First-principles data

Task: estimate the r²SCAN and r²SCAN+rVV10 result for Ca3SbP (space group Pmmn).
Answer: electronic permittivity 8.23, ionic permittivity 25.0, refractive index 2.87, birefringence 0.091, reflectance below the gap 0.233 and electronic polarisability 24.1 Å³ per formula unit

Task: estimate the r²SCAN+U and HSE06 result for CoSr3Sb2O9 (space group C2/m) (remark: has imaginary modes).
Answer: electronic permittivity 3.87, refractive index 1.97, birefringence 0.022, reflectance below the gap 0.106, electronic polarisability 22.4 Å³ per formula unit and highest polar longitudinal frequency 756 cm-1

Q: What does r²SCAN and r²SCAN+rVV10 give for NaSnHPO4F (space group Pnma)?
A: The electronic permittivity is 2.94, the refractive index is 1.72, the birefringence is 0.136, the reflectance below the gap is 0.069, the electronic polarisability is 10.7 Å³ per formula unit and the highest polar longitudinal frequency is 3444 cm-1.

Task: estimate the HSE result for Al2SrAs2O7 (space group R32).
Answer: electronic permittivity 2.85, refractive index 1.69, birefringence 0.094, reflectance below the gap 0.066 and electronic polarisability 16.8 Å³ per formula unit

Task: estimate the HSE result for Fe2CaSi4O12 (space group C2).
Answer: electronic permittivity 3.21, refractive index 1.79, birefringence 0.037, reflectance below the gap 0.080 and electronic polarisability 21.8 Å³ per formula unit

Q: What does HSE give for the strontium ruthenium oxide SrRu2O6 (space group P-31m)?
A: The electronic permittivity is 6.36, the refractive index is 2.52, the birefringence is 0.974, the reflectance below the gap is 0.187 and the electronic polarisability is 18.9 Å³ per formula unit.

Q: What does r²SCAN+U and HSE06 give for the yttrium manganese tin oxide Y2MnSnO6 (space group R3)?
A: The electronic permittivity is 3.86, the ionic permittivity is 9.81, the refractive index is 1.96, the birefringence is 0.044, the reflectance below the gap is 0.106 and the electronic polarisability is 15.3 Å³ per formula unit.

Q: What does r²SCAN+U and HSE06 give for K2Co3V2O8(OH)2 (space group C2/m)?
A: The electronic permittivity is 3.50, the ionic permittivity is 4.72, the refractive index is 1.87, the birefringence is 0.054, the reflectance below the gap is 0.092 and the electronic polarisability is 24.9 Å³ per formula unit.

Task: estimate the r²SCAN result for the zinc scandium indium sulfide ZnScInS4 (space group Imma).
Answer: electronic permittivity 6.71, ionic permittivity 7.70, refractive index 2.59, birefringence 0.032, reflectance below the gap 0.196 and electronic polarisability 23.1 Å³ per formula unit

Task: estimate the r²SCAN+U and HSE06 result for the calcium manganese fluoride Ca4MnF10 (space group R-3m).
Answer: electronic permittivity 2.18, ionic permittivity 6.52, refractive index 1.47, birefringence 0.002, reflectance below the gap 0.037 and electronic polarisability 13.1 Å³ per formula unit

Task: estimate the HSE result for double perovskite NbYbBa2O6.
Answer: electronic permittivity 4.27, refractive index 2.07, birefringence 0.000, reflectance below the gap 0.121 and electronic polarisability 18.4 Å³ per formula unit

Q: What does HSE give for VOF (space group P21)?
A: The electronic permittivity is 4.12, the refractive index is 2.03, the birefringence is 0.162, the reflectance below the gap is 0.115 and the electronic polarisability is 4.01 Å³ per formula unit.

Q: What does HSE give for SnMoO4 (space group I41md)?
A: The electronic permittivity is 6.70, the refractive index is 2.59, the birefringence is 0.214, the reflectance below the gap is 0.196 and the electronic polarisability is 11.1 Å³ per formula unit.

Task: estimate the r²SCAN result for SrSiP2 (space group I-42d).
Answer: electronic permittivity 8.50, ionic permittivity 6.95, refractive index 2.92, birefringence 0.217, reflectance below the gap 0.239 and electronic polarisability 15.7 Å³ per formula unit

Task: estimate the r²SCAN result for In2Cu2SiS6 (space group Cc).
Answer: electronic permittivity 7.32, ionic permittivity 4.69, refractive index 2.71, birefringence 0.079, reflectance below the gap 0.212 and electronic polarisability 37.0 Å³ per formula unit

Task: estimate the r²SCAN result for the yttrium titanium niobium oxide Y4Ti2Nb2O15 (space group Imm2) (remark: has imaginary modes).
Answer: electronic permittivity 5.46, refractive index 2.34, birefringence 0.076, reflectance below the gap 0.160, electronic polarisability 37.9 Å³ per formula unit and highest polar longitudinal frequency 764 cm-1

Task: estimate the HSE result for HgB4O7 (space group Pmn21).
Answer: electronic permittivity 3.66, refractive index 1.91, birefringence 0.017, reflectance below the gap 0.098 and electronic polarisability 11.0 Å³ per formula unit

Task: estimate the r²SCAN and r²SCAN+rVV10 result for yellow-phase SnRbI3.
Answer: electronic permittivity 4.99, ionic permittivity 14.5, refractive index 2.23, birefringence 0.202, reflectance below the gap 0.145 and electronic polarisability 28.1 Å³ per formula unit

Task: estimate the HSE result for Ba2Co(PO4)2 (space group P21/c).
Answer: electronic permittivity 2.83, refractive index 1.68, birefringence 0.020, reflectance below the gap 0.065 and electronic polarisability 17.3 Å³ per formula unit

Q: What does r²SCAN give for the calcium zinc phosphide Ca2ZnP2 (space group Cmc21)?
A: The electronic permittivity is 8.39, the ionic permittivity is 7.52, the refractive index is 2.90, the birefringence is 0.056, the reflectance below the gap is 0.237 and the electronic polarisability is 18.7 Å³ per formula unit.

Task: estimate the HSE result for WHoO4Cl (space group C2/m).
Answer: electronic permittivity 3.24, refractive index 1.80, birefringence 0.095, reflectance below the gap 0.082 and electronic polarisability 12.2 Å³ per formula unit

Task: estimate the r²SCAN result for the calcium bismuth oxide Ca2Bi2O5 (space group P21/c) (remark: has imaginary modes).
Answer: electronic permittivity 4.90, refractive index 2.21, birefringence 0.295, reflectance below the gap 0.143, electronic polarisability 19.2 Å³ per formula unit and highest polar longitudinal frequency 649 cm-1

Q: What does r²SCAN and PBEsol+U give for Gd6IrO12 (space group R-3)?
A: The electronic permittivity is 6.60, the ionic permittivity is 14.9, the refractive index is 2.57, the birefringence is 0.069, the reflectance below the gap is 0.193 and the electronic polarisability is 41.5 Å³ per formula unit.

Q: What does HSE give for La3AgSnSe7 (space group P63)?
A: The electronic permittivity is 7.69, the refractive index is 2.77, the birefringence is 0.003, the reflectance below the gap is 0.221 and the electronic polarisability is 52.5 Å³ per formula unit.

Task: estimate the HSE result for ZnN2H4Te (space group P21).
Answer: electronic permittivity 4.37, refractive index 2.09, birefringence 0.334, reflectance below the gap 0.125 and electronic polarisability 12.9 Å³ per formula unit

Task: estimate the HSE result for the titanium oxide Ti4O7 (space group P1).
Answer: electronic permittivity 7.24, refractive index 2.69, birefringence 0.468, reflectance below the gap 0.210 and electronic polarisability 19.1 Å³ per formula unit

Task: estimate the HSE result for the strontium calcium manganese oxide SrCaMn2O6 (space group I-42m).
Answer: electronic permittivity 7.11, refractive index 2.67, birefringence 0.006, reflectance below the gap 0.207 and electronic polarisability 17.1 Å³ per formula unit

Q: What does HSE give for YMnFeO5 (space group Pbam)?
A: The electronic permittivity is 5.28, the refractive index is 2.30, the birefringence is 0.234, the reflectance below the gap is 0.155 and the electronic polarisability is 12.4 Å³ per formula unit.

Task: estimate the HSE result for the barium niobium vanadium oxide BaNb2V2O11 (space group R-3m).
Answer: electronic permittivity 4.10, refractive index 2.02, birefringence 0.116, reflectance below the gap 0.115 and electronic polarisability 30.5 Å³ per formula unit

Q: What does HSE give for LiSbF6 (space group R-3)?
A: The electronic permittivity is 1.99, the refractive index is 1.41, the birefringence is 0.001, the reflectance below the gap is 0.029 and the electronic polarisability is 6.02 Å³ per formula unit.

Q: What does r²SCAN and HSE06 give for Ba2Cu3O5 (space group Cmmm)?
A: The electronic permittivity is 4.77, the ionic permittivity is 7.33, the refractive index is 2.18, the birefringence is 0.522, the reflectance below the gap is 0.138 and the electronic polarisability is 19.9 Å³ per formula unit.

Q: What does HSE give for MgNa2GeO4 (space group Pc)?
A: The electronic permittivity is 2.50, the refractive index is 1.58, the birefringence is 0.009, the reflectance below the gap is 0.051 and the electronic polarisability is 8.50 Å³ per formula unit.